DFT results

- Zn7SSe6 (Imm2), neutral V_Zn center (site 3 of 4), supercell size: 28 atoms: EV93 (remark: doubtful) net magnetic moment of the simulation cell (spin only) 0.303 μB, maximum local spin moment 0.083 μB
- BaHf4S8 (R-3m), O_S center (site 2 of 2), site fraction 1/16: HSE06 (remark: doubtful: it includes the strain energy of another functional's geometry) energy of substitution -1.86 eV
- Pt6Al3In5Si (R3): r2SCAN mean atomic volume 18.3 Å³ per atom
- BaZn2Sb2 (P-3m1), (11-20) face, 9.1 Å thick: MGGAC electron affinity χ 2.72 eV
- CrMnAl2 (P4mm), (1 1 0) face, 10.2 Å thick: HSE06 density of states within about 0.2 eV of the Fermi energy 0.323 states/eV per atom
- MgZn2S2Se (P3m1), neutral V_Mg center (next to 4 S), supercell size: 48 atoms: r²SCAN+D3(BJ) (remark: doubtful: the moment doesn't fit the electron count, so bands are partly filled on this k-mesh) net magnetic moment of the simulation cell (spin only) 1.556 μB, maximum local spin moment 0.273 μB
- Sc5Pd4Si6 (Immm), Ag substituting for Pd, 12.5% Ag: r²SCAN+D3(BJ) (remark: doubtful: the average over energy may be far from the value at the Fermi level itself, and can even change the other way) density of states within about 0.4 eV of the Fermi energy 0.290 states/eV per atom
- RhBiS2 (R-3m), Mn_Rh center, 25% Mn doping: PBEsol+SOC (remark: doubtful) net magnetic moment of the simulation cell (spin only) 3.563 μB